DFT results

| formula | case | theory | remark | minimum pseudocubic lattice parameter [Å] | middle pseudocubic lattice parameter [Å] | maximum pseudocubic lattice parameter [Å] |
|---|---|---|---|---|---|---|
| Gd+Ta co-substituted Hf0.5Zr0.5O2 with the tetragonal P42/nmc structure (cation-site fractions: 6.25% Gd, 6.25% Ta) | no applied stress, one SQS realization with cell contents Hf14Zr14Gd2Ta2O64 | DFT (LDA) | not checked against measurements | 5.032 | 5.047 | 5.110 |
| (Y, Sc)-codoped HfO2 in the antipolar Pbca structure (6.25% and 6.25% cation substitution, respectively, with compensating vacancies at 3.12% of O sites) | no applied stress, one SQS realization with cell contents Hf28Y2Sc2O62 | r2SCAN+rVV10 | not checked against measurements | 5.022 | 5.092 | 5.222 |
| monoclinic (P21/c) ZrO2 with Ba on 3.12% of the cation sites and compensating vacancies on 1.56% of the O sites | clamped to the polar phase's (001) plane at -1% biaxial strain, in its own lowest orientation, one quasi-random Zr31BaO63 cell | DFT (LDA) | not checked against measurements | 4.967 | 5.180 | 5.282 |
| charge-compensated Ca-doped tetragonal Hf0.5Zr0.5O2 (P42/nmc) with Ca on 3.12% of cation sites and vacancies on 1.56% of O sites | epitaxial constraint: polar phase (111), biaxial strain +1%, orientation of lowest energy for this phase, 1 SQS, Zr16Hf15CaO63 | DFT (LDA) | not checked against measurements | 5.038 | 5.039 | 5.134 |
| tetragonal (P42/nmc) ZrO2 with Ti on 6.25% of the cation sites | clamped to the polar phase's (111) plane at -2% biaxial strain, in its own lowest orientation, one quasi-random Zr30Ti2O64 cell | DFT-PBEsol | not checked against measurements | 5.053 | 5.059 | 5.210 |
| charge-compensated Tb-doped tetragonal ZrO2 (P42/nmc) with Tb on 6.25% of cation sites and vacancies on 1.56% of O sites | no applied stress, one SQS realization with cell contents Zr30Tb2O63 | DFT (LDA) | not checked against measurements | 5.048 | 5.058 | 5.098 |
| polar orthorhombic (Pca21) HfO2 with Ba on 3.12% of the cation sites and compensating vacancies on 1.56% of the O sites | clamped to the polar phase's (001) plane at -2% biaxial strain, in its own lowest orientation, one quasi-random Hf31BaO63 cell | DFT (LDA) | not checked against measurements | 4.879 | 5.098 | 5.220 |
| tetragonal Hf0.5Zr0.5O2:Si (P42/nmc, Si at 6.25% of cations) | epitaxial constraint: polar phase (111), biaxial strain -3%, orientation of lowest energy for this phase, 1 SQS, Hf15Zr15Si2O64 | r2SCAN+rVV10 | not checked against measurements; the tetragonal cell is distorted, and is tetragonal only on average | 5.042 | 5.093 | 5.221 |